DFT results

## tetragonal CuPd<sub>5</sub>Ti<sub>2</sub> in I4/mmm, tetragonal
r2SCAN results
remark: doubtful: two programs disagree under PBEsol
density of states within about 0.2 eV of the Fermi level: 0.686 states/eV per atom

## tetragonal Bi<sub>2</sub>GeIn<sub>4</sub>S in I-42m, tetragonal
HISS results
volume: 32.2 Å³/atom

## tetragonal Hf<sub>4</sub>N<sub>3</sub> in I4/mmm, tetragonal
OFR2 results
density of states within about 0.2 eV of the Fermi level: 0.437 states/eV per atom

## tetragonal CsKMg<sub>4</sub>Rb<sub>2</sub>Sb<sub>4</sub> in I4mm, tetragonal
PBEsol results
hole mass (harmonic mean over directions): 0.494 m_e
shear modulus (Hill average): 13.35 GPa
Young's modulus (Hill average): 33.15 GPa
highest zone-centre vibration of the computed cell: 261.4 cm⁻¹
energy of mixing from CsRbMg2Sb2 and KRbMg2Sb2 in the P4mm structure: 1.239 meV/atom
Poisson's ratio (Hill average): 0.242